Computed values

MgCdSn2O6 (R3, rhombohedral), +1% biaxial strain in the (0001) plane / DFT-PBE / strain energy per atom 2.252 meV per atom / direction-averaged in-plane stress σip (positive for tension) 3.068 GPa